{"compound": "triclinic ordered Zr0.5Ti0.5SiO4", "space_group": "P1", "method": "RPBE", "remark": "doubtful: it includes the strain energy of another functional's geometry", "energy of mixing ΔE_mix (reference states: TiSiO4 and ZrSiO4, both in space group C2) [meV per atom]": -4.569}